Calculated properties

| Compound | System | Theory | Remark | I$_{IR}$ per cell (E ⊥ surface) [km/mol] |
|---|---|---|---|---|
| α-cristobalite SiO2(101) with 4.9 single silanols per nm² | band of the bend of CH bonded to two C and Hf (mixed with the C-C stretch of CH bonded to two C and Hf; the 2nd highest in wavenumber of 5 such; 4 modes per cell) at the reacting site after the step O-H* + Hf(MeCp)2Me(OMe) → O-Hf(MeCp)2(OMe)* + CH4, 1.6 nm² cell | rev-vdW-DF2 | not checked against measurements; the product may have lower forms | 20 |